Q: What does r²SCAN with HSE06 band edges give for W on Ti's site in Pb2ZrTiO6 (space group R3m)?
A: The E(2+/+) - E_VBM is 3.08 eV, the E_CBM - E(2+/+) is 0.80 eV, the E(+/0) - E_VBM is 3.34 eV, the donor ionization energy (+/0) is 0.54 eV, the acceptor ionization energy (0/−) is 3.43 eV and the E_CBM - E(0/−) is 0.46 eV.

Task: estimate the r²SCAN + spin-orbit coupling result for MnGaTaO6 (space group P42nm).
Answer: orbital contribution to the Mn magnetic moment with spins oriented along the c axis -0.016 Bohr magnetons

Task: estimate the PBE0 result for an O vacancy defect paired with La-site Ca in rhombohedral perovskite LaAlO3 (remark: a level of Ca_La–v_O may be missing).
Answer: E(2+/+) - E_VBM 0.40 eV, E(+/0) - E_VBM 4.19 eV and acceptor ionization energy (0/−) 4.53 eV

Q: What does DFT-r2SCAN give for the 197Au Mössbauer spectrum of Mg4RhAu (space group C2/m)?
A: The Au quadrupole splitting is 0.98 mm/s, the Au-site Vzz is 8.68 ×10²¹ V/m² and the EFG asymmetry (Au) is 0.63.

Task: estimate the r²SCAN with HSE06 band edges result for Zr-site Fe in orthorhombic PbZrO3 (defect formation energy minimized over growth conditions) (remark: further charges may be stable).
Answer: energy of formation for net charge +1 with the electron chemical potential at the VBM 0.31 eV and energy of formation for net charge 0 with the electron chemical potential at the VBM 1.04 eV

Task: estimate the r²SCAN + spin-orbit coupling result for MnZnAl2 (space group I-4m2).
Answer: orbital contribution to the Mn magnetic moment with spins oriented along the c axis 0.017 Bohr magnetons and orbital moment of Mn for a-axis magnetisation 0.018 Bohr magnetons

Q: What does DFT-r2SCAN give for SrIr3Zn2 (space group P6/mmm)?
A: The Ir-site Vzz is -23.5 ×10²¹ V/m² and the EFG asymmetry (Ir) is 0.26.

Task: estimate the r²SCAN with HSE06 band edges result for Nb-site Hf in RbNbO3 (space group P4mm) (defect formation energy minimized over growth conditions) (remark: further charges may be stable).
Answer: formation energy (EF = Eg/2) 0.55 eV

Q: What does r²SCAN + spin-orbit coupling give for holes in MgSeO3·2H2O (space group P21/c) (remark: The holes are so heavy that they may hop rather than move in bands, which the calculation assumes)?
A: The peak thermoelectric power factor per relaxation time at 600 K is 8.2 ×10¹⁰ W/(m K² s) and the peak thermoelectric power factor per relaxation time at 900 K is 7.2 ×10¹⁰ W/(m K² s).

Task: estimate the r²SCAN+rVV10 result for Sr2NiSi (space group R3m).
Answer: formation enthalpy -0.4 eV atom⁻¹

Task: estimate the DFT-r2SCAN result for a native O interstitial paired with an interstitial H atom in monoclinic ZrO2 (space group P21/c).
Answer: metastable E(+/0) - E_VBM 1.65 eV and metastable acceptor ionization energy (0/−) 0.93 eV

Q: What does r²SCAN+rVV10 give for LaCuBi2 (space group P4/nmm)?
A: The B/G is 2.78.

Task: estimate the r²SCAN+rVV10 with HSE06 band edges result for the F-43m CdSe (110)/R-3m KBiS2 (10-14) interface (remark: this method missed its lab check).
Answer: conduction band offset (CdSe relative to KBiS2) -0.05 eV

Task: estimate the DFT-HSE06 result for Na3CeI6 (space group C2).
Answer: calculated minimum direct band gap 4.33 eV

Task: estimate the r²SCAN+U result for K3CrO4 (space group Fmm2).
Answer: root-mean-square displacement of K along one axis at 0 K 0.063 Å, root-mean-square displacement of Cr along one axis at 0 K 0.043 Å and root-mean-square displacement of O along one axis at 0 K 0.068 Å

Task: estimate the DFT-r2SCAN result for a neutral Si vacancy defect in CrCoSi (space group Pnma) (in the silicon-rich limit).
Answer: defect formation energy 4.0 eV